Computed values

1. cubic nickel disilicide in Fm-3m, chlorine atoms randomly occupying silicon lattice sites, Si-site fraction 9%, overall site fraction 5.8/100: GGA-PBEsol (remark: many defects may have changed form on relaxing) typical nearest-neighbour Cl–Cl separation 3.06 Å, typical nearest-neighbor distance from Cl to Ni 2.25 Å, typical nearest-neighbor distance from Cl to Si 2.29 Å, typical nearest-neighbour Ni–Ni separation 3.67 Å, typical nearest-neighbor distance from Ni to Si 2.28 Å, typical nearest-neighbour Si–Si separation 2.61 Å
2. NiSi in Pnma, randomly placed Cl atoms on Si sites, 6.2 per 100 lattice sites, or 12% of the Si sites: GGA-PBEsol typical nearest-neighbour Cl–Cl separation 3.13 Å, typical nearest-neighbor distance from Cl to Si 2.91 Å, typical nearest-neighbor distance from Cl to Ni 2.24 Å, typical nearest-neighbour Si–Si separation 2.64 Å, typical nearest-neighbor distance from Si to Ni 2.27 Å, typical nearest-neighbour Ni–Ni separation 2.60 Å